| compound | symmetry | method | remark | result | measured |
|---|---|---|---|---|---|
| Y4NiCu3Si4 | Pmm2 | r²SCAN, for the best-conducting or the mean polarisation | above a zero of ε1 at 2.49 eV that is too damped to count | lowest plasmon energy for the electric field along the most conductive direction or averaged over directions 15.05 eV | - |
| CdTiO3 | R3c | r²SCAN | - | density ρ 6.12 g/cm³; atomization energy per atom 5.37 eV/atom | CdTiO3 (orthorhombic, Pnma): density = 6.5 g/cm³ (298 K) |
| MoI2F6 | Fmmm | r²SCAN, from the optical spectrum | - | intraband plasma frequency 4.13 eV | - |
| YTi2Ga4 | I4/mmm | r²SCAN+rVV10 | - | density ρ 6.28 g/cm³; energy relative to competing phases 24 meV atom⁻¹; atomization energy per atom 4.38 eV/atom; total DOS at the Fermi energy 0.51 per eV per atom | - |